| Compound | Symmetry | Case | Functional | Remark | Result |
|---|---|---|---|---|---|
| gallium zinc oxide (amorphous, 1 Ga per 1 Zn) | - | O atom (neighbours Ga at 1.81 Å (which has 4 O), Ga at 1.83 Å (4 O), Zn at 2.04 Å (4 O); 2.28 Å from the defect) at an O vacancy (charge +2; the missing O was bonded to 1 Ga and 3 Zn; nearest metals Zn at 2.0 Å, Zn at 2.3 Å, Zn at 2.5 Å, Ga at 3.2 Å and Ga at 3.2 Å) | LAK with a full core hole on r²SCAN geometries | such values missed their lab check; a learned potential made the glass; includes a lasting rearrangement of the glass | shift of the onset of the O K-edge absorption (relative to the same atom without the defect) 0.38 eV; shift of the centroid of the O K-edge absorption (relative to the same atom without the defect) 0.59 eV |
| perovskite-phase BaTiO3 with In occupying 1 of the Ti sites and F occupying 1 of the O sites in 8 formula units | - | most stable arrangement identified, P1 cell fully relaxed at 0 GPa | r²SCAN+rVV10 | not checked against measurements | effective coordination number of Ti 4.9; largest displacement of Ti from its ideal site 0.22 Å; mean bond length of In 2.151 Å; shortest bond of In 2.134 Å; effective coordination number of In 6; largest displacement of In from its ideal site 0.04 Å |
| baddeleyite (zirconia) | - | complex formed by a carbon substitutional on oxygen and a germanium substitutional on zirconium, charge -1, spin 1/2, on the O site with 4 Zr at a mean 2.21 Å, about C1 symmetry, nucleus: O with 3 Zr at 2.08 to 2.15 Å, 2.61 Å from the atom with the most spin | DD-PBE0 on HSE06 geometries | this charge is never the stable one | isotropic ¹⁷O hyperfine coupling a -23.0 MHz; axial ¹⁷O hyperfine coupling b (A∥ = a + 2b) -11.4 MHz; quadrupole coupling eQVzz/h of ¹⁷O 1.42 MHz; net spin on the atom (in its Voronoi cell) 0.071 electrons |
| rhodium silicide | No. 62 | vacancy-mediated migration of nickel, substitutional on the Si site, paired with a Si vacancy, b < a < c setting | r2SCAN meta-GGA | not checked against measurements | solute-vacancy binding energy (positive if they attract) 0.20 eV |
| B4 zinc oxide | - | iron in an interstitial position, orientation-averaged, defect charge +2, spin moment 4 μB, neglecting scattering by free electrons and holes | PBEsol (partly with r²SCAN force constants) + T-matrix and Boltzmann transport | the same calculation in r2SCAN missed its lab check on dopants that give free carriers; the defect's scattering is probably a little low; leaves out scattering by the defect's spin or reorientation; sensitive to a small gap between the defect's levels | lattice thermal conductivity at 300 K (1e17 defects/cm³) 46.3 W/(m K); lattice thermal conductivity at 300 K (1e18 defects/cm³) 45.7 W/(m K); lattice thermal conductivity at 300 K (1e19 defects/cm³) 41.7 W/(m K); lattice thermal conductivity at 300 K (1e20 defects/cm³) 26.8 W/(m K); lattice thermal conductivity at 300 K (1e21 defects/cm³) 10.4 W/(m K) |
| (0001) surface of β-Si3N4 bearing 6.0 NH2 and 6.0 NH per square nanometer | - | band of the C-N stretch of N bonded to C and Mo (mixed with the rock of CH3 bonded to C; skeletal bend at C bonded to three C and N; the lower in wavenumber of 2 such; one mode per cell) at the reacting site after the step N-H* + Mo(NtBu)2(NMe2)2 → N-Mo(NtBu)2(NMe2)* + HNMe2, simulation cell of 1.5 nm² | r²SCAN+rVV10 | not checked against measurements; the product may have lower forms | infrared intensity (per cell, field normal to the surface) 0.9 km/mol |
| bare Ta(110) surface | - | ordered monolayer of the phosphonic acid C6H2F5O3P (R-PO(OH)2 → RPO3H* + ½ H2, R = pentafluorophenyl), areal density 4.35 nm⁻², 2-molecule supercell | optB88-vdW on rev-vdW-DF2 geometries | this kind of calculation missed its lab check; such changes were mostly too negative; noisy by about 0.05 eV | change in work function on coating -1.06 eV |
| In-Ga-Zn oxide (amorphous, 3:2:1 metal atomic ratio) | - | O atom (bonded to 2 In and 1 Ga; 3.13 Å from the defect) at an O vacancy holding one H (charge +1; as H on metal; the missing O was bonded to 2 In and 1 Ga; nearest metals In at 1.9 Å, In at 2.1 Å, Ga at 2.7 Å, Ga at 3.1 Å and Ga at 3.4 Å) | LAK on r²SCAN geometries | such values missed their lab check; a learned potential made the glass | quadrupole coupling C_Q of ¹⁷O 3.42 MHz |
| α-cristobalite SiO2(101) with 4.9 Q³ silanols/nm² | - | N atom (in C10H26MoN3O; bonded to C and Mo) of the adsorbed product of the step O-Mo(NtBu)2(NMe2)* + H2O → O-Mo(NtBu)(NHtBu)(NMe2)(OH)* (earlier: Mo(NtBu)2(NMe2)2 binds at O-H and loses NMe2 as HNMe2), coverage 0.61 × 10¹⁴ cm⁻² | r²SCAN on r²SCAN+rVV10 geometries | the product may have lower forms | Bader charge of N (ground state) -1.05 e; Bader charge of N (with the core hole, counting its charge) -1.02 e; adsorbate's gain of Bader electrons with the core hole (which overstates the charge transfer) 0.17 |
| clean In2O3(111) (bixbyite, space group Ia-3) | - | C atom (bonded to 3 H and C; C-C 1.51 Å) of intact adsorbed iPrOH, coverage 0.56 × 10¹⁴ cm⁻² | r²SCAN on r²SCAN+rVV10 geometries | - | Bader charge of C (ground state) -0.02 e; Bader charge of C (with the core hole, counting its charge) -1.11 e; adsorbate's gain of Bader electrons with the core hole (which overstates the charge transfer) 0.12 |
| germanium | No. 227 | ordered alloy with Pb substituting for 1 of 16 Ge atoms, charge-neutral Ge15Pb cell with F-43m symmetry, sheared on the (111) plane in the [11-2] direction, remaining stresses relaxed to zero | r2SCAN meta-GGA | - | distance between the Ge-Pb neighbours that the load stretches most (at 17.5% shear strain) 2.660 Å; distance between the Ge-Pb neighbours that the load stretches most (at 21% shear strain) 2.674 Å; distance between the Ge-Pb neighbours that the load stretches most (at 24.5% shear strain) 2.698 Å; distance between the Ge-Pb neighbours that the load stretches most (at 28% shear strain) 2.719 Å; distance between the Ge-Pb neighbours that the load stretches most (at 31.5% shear strain) 2.738 Å; distance between the Ge-Pb neighbours that the load stretches most (at 35% shear strain) 2.763 Å |
| tetragonal (P42/nmc) Hf0.5Zr0.5O2 with Ga on 6.25% of the cation sites and P on 6.25% of the cation sites | - | stress-free, one quasi-random Hf14Zr14Ga2P2O64 cell | HSE06 on r²SCAN+rVV10 geometries | the same calculation in r2SCAN+rVV10 missed its lab check; the tetragonal cell is distorted, and is tetragonal only on average | energy relative to the polar Pca21 phase -88.0 meV per formula unit |
| aqueous ligand substitution [Ru(C2H8N2)2(H2O)2]³⁺ + C2H8N2 → [Ru(C2H8N2)3]³⁺ + 2 H2O | - | ligand, in any protonation state: ethylenediamine | LC-ωPBE-D3(BJ)/SMD//B3LYP-D4 with no outer waters | the same calculation in ωB97M-V/SMD missed its lab check; the method's mean absolute error on like measurements is 10.4 log units | log10 of the binding constant at 25 °C 22.6 |
| Cu | Fm-3m | ordered alloy with Hf on 1 of 16 Cu sites, neutral Cu15Hf cell of symmetry Im-3m, in tension along [110], other stresses relaxed | r2SCAN meta-GGA | not checked against measurements; earlier instabilities weren't tested | ideal tensile strength (first peak of the true stress) 3.79 GPa; engineering tensile strain at the peak stress 5.5 %; change in the ideal tensile strength from the pure host's -30.2 % |
| In-Ga-Zn oxide (amorphous, 2:1:1 metal atomic ratio) | - | O atom (bonded to 3 In and 1 Ga at 1.89 to 2.62 Å), defect-free quenched configuration #8 | r2SCAN meta-GGA | such values missed their lab check; a learned potential made the glass; the sign means little, as η is near 1 | quadrupole coupling C_Q of ¹⁷O -3.90 MHz; field-gradient asymmetry η 0.94 |
| Fe2O3 (bulk) | R-3c | etch reaction 1/2 Fe2O3(s) + 3 HCOOH(g) → Fe(HCOO)3(g) + 1.5 H2O(g) | rev-vdW-DF2//r²SCAN+rVV10 | only r2SCAN+rVV10 has a lab check's verdict; the last uptake includes an O atom's return to its site | overall reaction energy per atom removed 1.07 eV |
| titanium disilicide | No. 63 | free-standing (110) slab, 1.14 nm thick,, 20-atomic-layer slab with two Si-terminated surfaces, each cleaved 0.40 Å above the underlying Si layer | PBEsol on rescaled r²SCAN geometries | not checked against measurements | excess energy over the bulk crystal (0 K, surplus atoms referred to diamond Si) 0.289 eV/atom; excess energy per nominal surface area (0 K, surplus atoms referred to diamond Si) 1.88 J/m² |
| gas-phase dissociative electron attachment e⁻ + V(NtBu)I3 → VI3 + NtBu⁻ | - | - | ωB97M-V//ωB97X-D3(BJ) | not checked against measurements; the double hybrid and the other functionals disagree | thermochemical threshold energy at 0 K 3.35 eV |
| near-interfacial oxygen vacancy in the HfO2/GaAs(110) system | - | GaAs side of interface 1 (upper (110) face, against HfO2), 0.0 Å deep, coordinated by 1 Ga + 1 Hf | HISS | one site in one model; a metastable level in HSE06; the same calculation in HSE06 missed its lab check | transition level above valence band of GaAs (+2/+1) 0.19 eV; transition level above valence band of GaAs (+1/0) 0.03 eV; transition level above valence band of GaAs (0/-1) 1.44 eV; transition level above valence band of GaAs (-1/-2) 1.44 eV |
| tantalum hemicarbide | No. 164 | bismuth substitutional on carbon, element-rich limits at μi = μi(pure element) or where a vacancy formation energy reaches zero, other compounds neglected | PBEsol on r²SCAN geometries | not checked against measurements | solution energy (Ta-rich, Bi from bulk Bi) 8.74 eV; solution energy (C-rich, Bi from bulk Bi) 10.74 eV |
| AlN(0001), with three F for every four top Al atoms | - | C atom (bonded to 3 H and N; C-N 1.50 Å) of intact adsorbed HNMe2, coverage 1.00 per nm² | PBEsol ΔSCF on r²SCAN+rVV10 geometries | its lab check passed, but had no case like this; the slab has an unscreened polarization field; the slab's own field lowers the top's lines by roughly 0.55 eV against the substrate's; a bond of the surface opens | core-level C 1s binding energy (from the vacuum level of the adsorbate-free surface, calibrated to one measured line) 291.02 eV |
| H interstitial in amorphous In-W-Zn-O (In:W:Zn = 3:1:2) | - | electron chemical potential at the CBM, ½H2 as the reservoir | r2SCAN meta-GGA | a learned potential made the glass; not checked against measurements; single trapped electrons weren't searched, and may be lower in hybrids | standard deviation over sites of the formation energy (charge +1) 0.21 eV; standard deviation over sites of the formation energy (charge -1) 0.47 eV; standard deviation over sites of the formation energy (charge -1, counting only the hydride at -1) 0.37 eV |
| rhodium aluminide | No. 221 | nickel substitutional on aluminum | PBEsol on r²SCAN geometries | not checked against measurements | solution energy (against bulk Ni and bulk Al) 1.70 eV |
| bare Pd(111) | - | ordered monolayer of the carboxylic acid C11H5F17O2 (R-COOH → RCOO* + ½ H2, R = 1H,1H,2H,2H-perfluorodecyl), 3.05 molecules per nm², 1 per cell | rev-vdW-DF2 | this kind of calculation missed its lab check; r2SCAN+rVV10's magnetism here may be an artefact; such changes were mostly too negative | change in work function on coating 0.58 eV |
| silicon | No. 227 | Rh at an Si lattice site, negative Frank partial (vacancy type),, Burgers vector 1/3⟨111⟩, line along ⟨110⟩, fault plane (111), core structure: 5/7 ring, with every atom fourfold, one defect per 15.4 Å of line | dielectric-dependent r²SCAN hybrid on r²SCAN geometries | the same calculation in r2SCAN missed its lab check | binding energy to the dislocation (positive if they attract, Fermi level at mid-gap, charge 0 at the core and +1 in the bulk) 1.51 eV |
| zinc-blende Ge0.5Si0.5 | No. 216 | gold substitutional on silicon, modeled as ordered, q = +1 defects at 1E20/cm³, no phonon scattering by electrons or holes | r²SCAN + T-matrix and Boltzmann transport | this method missed its lab check on dopants that give free carriers; rough, as its electronic state depends on the k-points; the real, disordered material conducts heat much less well; sensitive to a small gap between the defect's levels | mean phonon-defect scattering rate from the mass change alone (0.5 THz) 0.057 ns⁻¹; mean phonon-defect scattering rate from the mass change alone (1 THz) 1.3 ns⁻¹; mean phonon-defect scattering rate from the mass change alone (1.5 THz) 14 ns⁻¹; mean phonon-defect scattering rate from the mass change alone (2 THz) 190 ns⁻¹; mean phonon-defect scattering rate from the mass change alone (3 THz) 55 ns⁻¹; mean phonon-defect scattering rate from the mass change alone (4 THz) 38 ns⁻¹ |
| cubic SrTiO3 | Pm-3m | Rh on Ti's site, with the pure elements as reservoirs | rev-vdW-DF2 with HSE06 band edges | not checked against measurements | formation energy with Fermi level in mid gap 7.48 eV; most stable charge with Fermi level in mid gap -1 e |
| gas-phase dissociation RuH(iPr-amd)(CO)2⁺ → RuH(CO)2⁺ + iPr-amd | - | iPr-amd: N,N'-diisopropylacetamidinato | ωB97M-V//ωB97X-D3(BJ) | not checked against measurements | dissociation energy at 0 K 4.47 eV |
| dissociation of adsorbed Si2H6 into SiH3SiH2* and H* on Si-terminated MoSi2(112) (tetragonal phase) bearing 2.4 (CH3)3CN per nm² | - | A = 1.65 nm² | optB88-vdW//rev-vdW-DF2 | not checked against measurements | reaction energy (each species adsorbed separately) -0.78 eV |
| Sc at the Σ = 9 (114)[1-10] symmetric tilt grain boundary in bcc Mo | - | solute in place of Mo, solute density per area 4.75 nm⁻² | PBEsol + Landauer transport | the same calculation in r2SCAN missed its lab check on pure metals' clean boundaries; may not be converged | specific resistance added to the clean boundary's 0.13 fΩ m²; specific resistance 0.969 fΩ m²; mean electron reflection probability 55.1 %; Landauer conductance per area 0.5691 ×10¹⁵ S/m² |
| gas-phase abstraction Pt(CH3)2(cod) + F → Pt(CH2)(CH3)(cod) + HF | - | cod: 1,5-cyclooctadiene | PBE0-D3(BJ)//ωB97X-D3(BJ) | the same calculation in ωB97M-V missed its lab check on transition metals' reaction enthalpies | reaction enthalpy at 298 K -158.5 kJ/mol |
| amorphous In-Ga-Zn oxide (In:Ga:Zn = 1:4:1) | - | Ga atom (neighbours O at 1.90, 1.90, 1.90 and 2.14 Å; H at 1.68 Å; nearest metal Zn at 2.85 Å; 1.68 Å from the defect) at interstitial H (charge -1; as H on metal; nearest metals Ga at 1.7 Å, Zn at 1.9 Å, Zn at 2.6 Å, Ga at 3.1 Å and Ga at 3.3 Å) | r²SCAN ΔSCF | not checked against measurements; a learned potential made the glass; usually not the lowest form at this charge; without the cell's charged background, about 0.2 eV higher per unit of positive charge | core-level Ga 2p binding-energy shift (relative to its element's mean in the defect-free film) -0.04 eV |